Calculated properties

oxygen interstitial close to the amorphous Al₂O₃/amorphous InGaZnO₄ interface, in a-InGaZnO₄, 3.0 Å from interface 2, bonded to 1 In, 1 O and 1 Zn for q = 0, to 1 Al, 2 In and 1 Zn for q = -2; TASK (remark: one site in one model; the glass itself may hold the carrier; includes a wider rearrangement of the stack; not converged with the cell's size; its depth differs with its charge; the same calculation in HSE06 missed its lab check); 0/-2 trap level above the valence band edge of amorphous InGaZnO₄: 0.33 eV
substitutional F at the O site in amorphous InGaZnO₄, O site, d(Ga–O) = 1.84, 1.88 Å and d(Zn–O) = 2.03 Å in the defect-free cell; DD-PBE0 (remark: a learned potential made the glass; not checked against measurements; one site in one model; one of its charges may have a lower form; includes a lasting rearrangement of the glass); E_c − ε(+1/-1): -0.87 eV
SiH₄* → SiH₃* + H* step on Ni/Si-terminated NiSi(111) carrying 0.6 preadsorbed 1,4-diisopropyl-1,4-diazabutadiene (iPr-dad) ligands per nm², 1.54 nm² cell, iPr-dad: 1,4-diisopropyl-1,4-diazabutadiene; rev-vdW-DF2 (remark: not checked against measurements); reaction energy relative to isolated adsorbed species, without coadsorbate interactions: -1.24 eV
amorphous mixed oxide of indium, gallium and zinc in the atomic proportions 3:2:1, O atom (bonded to 2 In and 1 Ga; 3.16 Å from the defect) at an O vacancy (charge 0; the missing O was bonded to 1 In and 2 Ga; nearest metals In at 1.7 Å, Ga at 1.8 Å, Ga at 2.6 Å, Ga at 3.1 Å and In at 3.8 Å); r2SCAN meta-GGA (remark: such values missed their lab check; a learned potential made the glass); oxygen-17 quadrupolar coupling C_Q: 4.01 MHz; electric field gradient asymmetry parameter: 0.58
the third transition state in the aqueous cleavage of the Si-O bond of Si(OH)3-OSn(OH)3 (a cluster model of a silicate of Sn) by water, 3 further explicit waters, in pure water, associative path; at this point: Si-O breaks; ωB97M-V/SMD//B3LYP-D4; Wiberg bond order between the central Si and the leaving O: 0.23; intrinsic atomic orbital (IAO) charge on the Si center: 1.90 e; IAO atomic charge on the departing O atom: -0.87 e
zinc-blende ZnSe in F-43m, Li on Zn's site next to a vacancy of Zn, charge -1, Cs symmetry, local vibrational mode: the 2nd highest of 2; PBEsol at r2SCAN's lattice; ω_harm (64-site cell, 1 k-point): 351 cm⁻¹
TiSi₂ (titanium silicide) in Cmcm, no. 63, Cr diffusing by the vacancy mechanism, replacing titanium, paired with a titanium vacancy, axes a < c < b, rich limits from the pure elements or spontaneous vacancy formation, competing compounds not considered; RPBE on r2SCAN geometries (remark: the same calculation in r2SCAN missed its lab check; an upper bound; diffusion in real samples may be far faster); E_a for diffusion, equilibrium c_v, Ti-rich: 6.70 eV; E_a for diffusion, equilibrium c_v, Si-rich: 5.32 eV
Si-O scission of Si(CH₂CH₂CF₃)(OH)₂-OSiH₃ by H2O in pure water, modelling a low-k film or a silane-derived monolayer, microsolvated by 3 additional waters, in pure water, associative channel, not the lowest located; ωB97M-V/C-PCM//B3LYP-D4 (remark: this method missed its lab check); activation free energy at 25 °C (largest rise from the reactants or any earlier minimum): 109.3 kJ/mol
polar orthorhombic (Pca21) Hf0.5Zr0.5O2 with La on 6.25% of the cation sites and H on 3.12% of the anion sites, stress-free, one quasi-random Hf15Zr15La2O62H2 cell, uniform polarization reversal with the polar and spacer layers swapping roles; DFT (PBEsol) (remark: not checked against measurements); ΔE(reversed − initial), same dopant site occupancy: 32.2 meV per formula unit; ferroelectric polarization P_s along c, half of the total reversal 2P_s: 50.5 μC cm⁻²
a-In-Ga-O (cation ratio In:Ga = 1:5), In atom (bonded to 5 O; 3.88 Å from the defect) at an O vacancy holding two H (charge 0; as two H on metals; the missing O was bonded to 3 Ga; nearest metals Ga at 2.0 Å, Ga at 2.1 Å, Ga at 2.5 Å, Ga at 3.4 Å and In at 3.5 Å); r2SCAN meta-GGA (remark: not checked against measurements; a learned potential made the glass; with the core hole its sign may differ); initial-state ΔBE(In 1s) vs. the In mean in the defect-free film: 0.02 eV; initial-state indium 1s core-electron binding energy minus that of the same atom without the defect: -0.15 eV
an extra W atom in amorphous Si2N2O, charge +1, Fermi level at mid-gap, mean over cells' lowest sites; HSE06 on r2SCAN geometries (remark: not checked against measurements; a learned potential made the glass; the guest binds to a flaw of the glass in some cells); dissolution energy with respect to a free W atom: -3.87 eV
the aqueous conversion of [Ce(C2H6O7P2)(OH)(H2O)5]⁺ (dodecahedral, singlet, ligand bound by 2 phosphoryl O, protonated at alcohol O and phosphoryl O ×2) to [Ce(C2H5O7P2)(H2O)7]⁺ (capped square antiprismatic, singlet, ligand bound by 2 phosphoryl O, protonated at alcohol O and phosphoryl O), balanced by liquid water; ligand, in any protonation state: 1-hydroxyethane-1,1-diphosphonate; ωB97M-V/SMD//B3LYP-D4 with 12 explicit outer waters and a learned potential's vibrations (remark: not checked against measurements; unsure by about 10 kJ/mol); ΔG° at 25 °C: 2.0 kJ/mol
amorphous mixed oxide of indium, gallium and zinc in the atomic proportions 3:1:2, In atom (with a share of the trapped electrons; neighbours O at 2.08, 2.12, 2.19, 2.20 and 2.34 Å; nearest metal Ga at 3.07 Å; 2.19 Å from the defect) at an O vacancy with one H 4.4 Å away (charge -1; as H on metal; the missing O was bonded to 3 In; the metals nearest to the vacant site are In at 1.5 Å, In at 2.2 Å, Ga at 2.5 Å, In at 2.7 Å and In at 3.5 Å); HSE06 on r2SCAN geometries (remark: such values missed their lab check, which had only other elements; a learned potential made the glass; it may ionize in a larger cell; metals trap two of the electrons, and in HSE06 such forms are almost never as stable as charge +1; includes a lasting rearrangement of the glass); ¹¹⁵In nuclear quadrupole coupling constant (C_Q): -301 MHz; electric field gradient asymmetry parameter: 0.40
a regular Si-O bond near the interface of HfSiO4 on Si(001), 0.1 Å into the Si from interface 1, the upper (001) face of Si against HfSiO4, total charge 0, reaction: among the atoms of Si-O + H2O, a step that breaks O-H and forms Si-O and O-H; HSE06 hybrid DFT (remark: one path at one site in one model; not checked against measurements); reaction energy ΔE_r (E_FS − E_IS): 1.15 eV
a-Ga-Zn-O (cation ratio Ga:Zn = 2:1), Ga atom (bonded to 4 O; 3.59 Å from the defect) at an O vacancy holding one H (charge +1; as H on metal; the missing O was bonded to 2 Ga and 1 Zn; nearest metals Ga at 1.6 Å, Zn at 2.4 Å, Ga at 2.4 Å, Ga at 3.1 Å and Ga at 3.1 Å); LAK on r2SCAN geometries (remark: such values missed their lab check; a learned potential made the glass); ⁷¹Ga NMR quadrupolar coupling parameter C_Q: 10.8 MHz
RuSi (ruthenium silicide) in Pm3̄m, no. 221, uniaxial deformation normal to the (100) planes, Poisson effect suppressed; r2SCAN meta-GGA (remark: run without spin, though a magnetic state lies lower at the highest stress; past the first instability in r2SCAN); deformation energy ΔE at 48% strain in tension: 1491.2 meV atom⁻¹; deformation energy ΔE at 51% strain in tension: 1600.9 meV atom⁻¹
O vacancy near the interface of SiO₂ on a Si₀.₇₅Ge₀.₂₅(001) layer strained to the Si lattice, 2.0 Å into the amorphous SiO2 from interface 1, total charge 0, reaction: Si-Si + HCl → Si-Cl + H-Si; r2SCAN + harmonic transition-state theory (remark: one path at one site in one model; may include a change elsewhere in the stack; only H's modes are counted; no tunnelling; not checked against measurements); H/D KIE for the forward step at 125 °C: 2.5; H/D KIE for the forward step at 400 °C: 1.9; hydrogen/deuterium rate ratio of the back reaction at 125 °C: 2.7; hydrogen/deuterium rate ratio of the back reaction at 400 °C: 1.9
a-HfO₂ with 6.7 surface OH sites per nm², band of the O-H stretch of hydrogen-bonded OH bonded to two Hf (one mode per cell) at the reacting site after the step O-H* + SiMe3(NMe2) → O-SiMe3* + HNMe2, 1.2 nm² supercell; r2SCAN+rVV10 (remark: not checked against measurements; one small patch, and a learned potential made the glass; the product may have lower forms); IR intensity per cell with the field normal to the surface: 10 km/mol
otherwise uncovered (101̄0) surface of InN, reaction OH* + H* → O* + H2(g) (elimination from an adsorbed fragment; the group's H leaves with the other site's H) at two bonded surface atoms (In-OH and N-H), surface cell area 1.61 nm²; HSE06-D3(BJ)//r2SCAN+rVV10 (remark: not checked against measurements; a spin crossing wasn't calculated; its electronic state is in doubt; the path's product lies well above the lowest; the surface rearranged as it relaxed); reverse barrier height with respect to the products in their adsorbed state: 0.32 eV
gaseous SiClI, name: chloroiodosilylene; binary-encounter-Bethe (BEB) theory on G0W0 levels//ωB97X-D3(BJ) (remark: not checked against measurements); electron-impact TICS at 70 eV: 12.4 Å²; electron-impact TICS at 100 eV: 11.4 Å²; electron-impact TICS at 200 eV: 8.29 Å²; electron-impact TICS at 500 eV: 4.55 Å²; electron-impact TICS at 1000 eV: 2.68 Å²
aqueous Hf-O scission with F⁻ as the etching species (Hf(OH)F₂-OHf(OH)₃ cluster for HfO₂), 3 additional explicit water molecules, 1 M etchant, pathway in which the metal first binds the incoming group; PBE0-D3(BJ)/SMD//B3LYP-D4 (remark: this method missed its lab check; includes the metal's uptake of water; the metal may hold too few waters; forms with a further bridge, which can be much lower, were left out); Gibbs energy change ΔG for forming the prereaction complex from the separated reactants at 25 °C: -65.1 kJ/mol; first transition-state free energy referenced to the reactants at infinite separation (hafnium–fluorine bond formation, 25 °C): -51.7 kJ/mol; ΔG of the intermediate vs. separated reactants (bond intact, new ligand other than H2O on the metal, 25 °C): -130.7 kJ/mol; free energy of the second transition state (Hf–O bond breaking) relative to the isolated reactants at 25 °C: -63.7 kJ/mol; Gibbs free energy of the product complex relative to the separated reactants at 25 °C: -88.8 kJ/mol
MFM capacitor at V = 0 (film: Pca21 Hf₀.₅Zr₀.₅O₂ (001), both electrodes: TiN (111) with Ti termination), t = 8 cation planes, cation-ordered alloy, rock-salt TiN strained to lattice-match the film, sharp single-domain model, P measured from the cubic fluorite phase, Mo substituted for the electrode metal in its first plane at the top interface, P directed toward the top interface; r2SCAN+rVV10 (remark: the same calculation in HSE06 missed its lab check); electron SBH at the interface on the tail side of the polarization vector: 0.98 eV; φ_Bn at the interface where P points from the film into the electrode: 1.95 eV; φ_Bp at the interface where P points from the electrode into the film: 3.64 eV; hole Schottky barrier height with polarization pointing toward the interface: 2.68 eV
substitutional H at the Al site 5.5 Å below the Al-terminated γ-TiAl(110) surface, indices of the four-atom cell, H sits at the side of the vacancy, whose formation is included; rev-vdW-DF2 (remark: this method missed its lab check on pure metals); H-for-Al substitution energy vs. ½ H₂(g) and bulk Al: 1.99 eV
Zr on Mo's site in amorphous MoN, mean over sites; RPBE on r2SCAN geometries (remark: not checked against measurements; a learned potential made the glass; some hops differ from the host atom's; sites were chosen for an easy hop of the host's atom); binding energy to a neighboring Mo vacancy (positive = attractive): 0.38 eV; activation energy offset from molybdenum self-diffusion by vacancy hopping (migration energy difference minus vacancy binding energy): -0.85 eV